First-principles data

Zn on Ga's site with added H near the interface of Si3N4 on the polar faces of GaN, 3.5 Å into the GaN from interface 1, the Ga face, (0001), of GaN against Si3N4 by HSE06 hybrid DFT (remark: one site in one model; its depth differs with its charge; not checked against measurements) -> Eb (>0 bound) vs. interstitial H at 4.9 Å in GaN, EF = E_VBM(GaN) 1.05 eV, H trapping energy relative to the H interstitial 4.9 Å into GaN (positive = bound), EF at the gap center of GaN 1.59 eV, binding energy (bound if positive) versus interstitial H at a depth of 4.9 Å in GaN, Fermi energy at the CBM of GaN 1.59 eV